First-principles data

formula; method; result
the insertion of SiH2 into H3CH2Si-OH; ωB97M-V (PySCF); dissociation energy of the complex back to reactants 68.94 kJ mol⁻¹
the insertion of GaF into H3Si-PH2; MP2 (PySCF); dissociation energy of the complex back to reactants 14.37 kJ mol⁻¹
H₃Si-NH₂ bond activation by insertion of AlH; r2SCAN (PySCF, basis: jun-cc-pV(Q+d)Z); dissociation energy of the complex back to reactants 64.70 kJ mol⁻¹
the insertion of SiF(OH) into H3Si-OH; CCSD(T) (PySCF, basis: def2-TZVPD); dissociation energy of the complex back to reactants 18.20 kJ mol⁻¹
H₃Si-OH bond activation by insertion of GaCl; CCSD(T) (PySCF, jul-cc-pV(D+d)Z); dissociation energy of the complex back to reactants 30.49 kJ mol⁻¹
H₃CH₂Si-NH₂ bond activation by insertion of Al(NH₂); CCSD(T) (PySCF, basis: def2-TZVPD); dissociation energy of the complex back to reactants 29.43 kJ mol⁻¹
H₃Ge-NH₂ bond activation by insertion of AlH; ωB97M-V (PySCF); dissociation energy of the complex back to reactants 58.73 kJ mol⁻¹
reaction in which SiCl₂ inserts into the bond between H₃Ge and chlorine; CCSD(T) at the basis limit; "dissociation energy of the complex back to reactants 21.90 kJ mol⁻¹; insertion barrier ΔE‡ 39.04 kJ mol⁻¹; reaction energy E_rxn -188.26 kJ mol⁻¹"
H₃Ge-OH bond activation by insertion of BF; CCSD(T) at the basis limit; "dissociation energy of the complex back to reactants 5.93 kJ mol⁻¹; insertion barrier ΔE‡ 12.39 kJ mol⁻¹; reaction energy E_rxn -305.65 kJ mol⁻¹"
reaction in which CF₂ inserts into the bond between H₃Si and chlorine; CCSD(T) at the basis limit; "dissociation energy of the complex back to reactants 5.12 kJ mol⁻¹; insertion barrier ΔE‡ 54.08 kJ mol⁻¹; reaction energy E_rxn -87.15 kJ mol⁻¹"